When tetragonal InZn4Sr2Ge3 (P-4m2) is calculated with r2SCAN, the unscreened plasma energy of free electrons is 4.49 eV, the least unscreened plasma energy over polarisations is 1.28 eV, the lowest plasmon is 13.00 eV, the sunlight absorbed by an opaque piece is 44 %, the daylight through a 10 nm film is 23 % and the width of hyperbolic range is 0.85 eV.
We ran r2SCAN on rhombohedral GaMg2SbO6 (R3) and found that its electron density of states mass is 0.36 m_e, its effective density of conduction states at 300 K is 5.4e+18 per cm³, its distance to the next conduction band is 4.39 eV, its hole mass is 3.5 m_e, its hole density of states mass is 9.4 m_e and its effective density of valence states at 300 K is 7.3e+20 per cm³.